{"compound": "OH-terminated α-cristobalite SiO2(101) with 4.9 single Si-OH groups per nm²", "system": "band of the antisymmetric C-H stretch of CH3 bonded to Al (8 modes per cell) at the reacting site after the step O-SiMe3* + Al2Me6 → O-Al2Me5* + SiMe4 (earlier: SiMe3(NMe2) binds at O-H and loses NMe2 as HNMe2), slab model with a cell area of 1.6 nm²", "method": "DFT-PBEsol", "remark": "such values missed their lab check in r2SCAN+rVV10; the product may have lower forms", "intensity-weighted centroid of the harmonic frequencies [cm⁻¹]": 3015}